DFT results

compound & system & method & remark & mean ICOHP of the intact back bonds to Ag before the modification (surface Ag bonded to 1 O of the added atoms) [eV] & mean ICOHP of the intact back bonds to Ag after the modification (surface Ag bonded to 1 O of the added atoms) [eV] \\
\hline
Ag(111) + 10.4 O/nm² (adsorbed on the bare surface) & surface unit cell of 0.86 nm² & r²SCAN+rVV10 & a rebuilt layer, which a real surface needn't reach; from a provisional projection & -0.60 & -0.56 \\